{"formula": "SiI2 adsorption on Ru/Si-terminated CsCl-type RuSi(110)", "xc": "detailed balance with unit sticking on r²SCAN+rVV10//rev-vdW-DF2", "remark": "the same calculation in rev-vdW-DF2 missed its lab check on binding energies; some starts fell apart, so it may be short-lived", "common logarithm of the desorption rate coefficient k_des in s⁻¹ at 200 °C": -13.2, "common logarithm of the desorption rate coefficient k_des in s⁻¹ at 300 °C": -8.0, "common logarithm of the desorption rate coefficient k_des in s⁻¹ at 400 °C": -4.3}
{"formula": "Si in place of C close to the boundary between the SiO2 film and the 4H-SiC(1-100) substrate", "case": "0.2 Å from interface 1 in a-SiO2, coordinated by 1 O and 3 Si", "xc": "HSE06", "remark": "one site in one model", "total spin magnetization in charge state +1 [Bohr magnetons]": 1, "Si–O bond length, the shortest bond of the Si atom, in charge state +1 [angstrom]": 1.616, "IAO partial charge on Si (charge state +1) [e]": 0.54, "highest Hirshfeld atomic spin density, on Si, q = +1 [Bohr magnetons]": 0.28}
{"formula": "the gas-phase reaction ZnCl2(NH3) → ZnCl2 + NH3", "xc": "a collision-limit estimate on r²SCAN-D4//PBE0-D3(BJ)", "remark": "not checked against measurements", "upper-limit estimate of log10(k∞ / s⁻¹) at T = 200 °C": 5.7, "upper-limit estimate of log10(k∞ / s⁻¹) at T = 300 °C": 7.3, "upper-limit estimate of log10(k∞ / s⁻¹) at T = 400 °C": 8.5}
{"formula": "cubic perovskite SrTiO3", "case": "titanium-site niobium", "xc": "HSE06", "dNN(Nb–O) at q = +1 [angstrom]": 1.96, "Δr(Nb) from the lattice site, q = +1 [angstrom]": 0.00}